Q: What does PBEsol ΔSCF on r²SCAN+rVV10 geometries give for a surface Hf atom (bonded to 6 O and H; 1.0 Å below the adsorbate-free surface's top heavy atom) beside reacted Si2H6 (split into H5Si2 (on Hf and O) and H (on Hf)) on bare (001) surface of monoclinic HfO2 (0.95 nm⁻² coverage) (remark: its lab check passed, but had no case like this; the surface is metastable, as it has a lower form; other products may be lower; less sure for a transition metal in a compound)?
A: The Hf 4f7/2 core-level shift with respect to the substrate line is -0.23 eV.